Calculated properties

Crystal  Space group  Case  Functional  Result  lab value
PbSi5C5Sn  Cm  -  MACE-MPA-0 (machine-learned potential)  GH 43.42 GPa; modulus of elasticity (Hill average) 110.9 GPa  -
trisodium antimonate (Na3SbO4)  I-43m  -  PBE+D3(BJ)  effective mass of electrons 0.40 m0  -
Cd2PI  R-3m  -  PBE  heat of formation -0.19 eV atom⁻¹  -
NiFeBr4  -  atomically thin sheet  vdW-DF-cx  work function φ 5.34 eV  -
hcp nickel  -  -2.4% equibiaxial strain in (11-20), other strain components zero  PBE  magnetic moment 0.62 μB per atom  unstrained Ni (fcc, Fm-3m): saturation moment per atom 0.6 μB
ZrMoS5  I4mm  -  PBE  D(E) averaged from about 0.2 eV below to about 0.2 eV above EF 0.513 states/eV per atom  -
ordered Mg0.5Zn0.5S  R-3m  -  PET-MAD-S 1.6 (machine-learned potential)  mean atomic volume 17.0 Å3/atom  -
Y2Re2AlSb  Amm2  -  PBE  D(E) averaged from about 0.2 eV below to about 0.2 eV above EF 0.701 states/eV per atom  -
ordered CuCl0.5Br0.5  P3m1  +0.8% isotropic strain within the (0001) plane  GFN1-xTB (tight binding)  directionally averaged hole effective mass (harmonic mean) 3.565 m0; E(ε) − E(0) 0.644 meV atom⁻¹; average of the two in-plane principal stresses (tension taken as positive) 0.572 GPa  -
Cd6SSe2Te3  C2/m  -  PET-OMat-S (machine-learned potential)  frequency of the lowest Γ-point optical mode (negative values denote imaginary frequencies) -39.75 cm⁻¹  -
SnPbTe2  Pmm2  -  PBEsol  crystal density 7.469 g/cm^3; mean NN distance 3.151 Å; a 4.502 Å; b lattice parameter 6.370 Å; unit-cell parameter c 4.505 Å; avg. NN distance at the Te site (6 neighbors) 3.185 Å  -
HfZrO4  R-3m  at 6 GPa  AM05  calculated band gap Eg 3.42 eV  -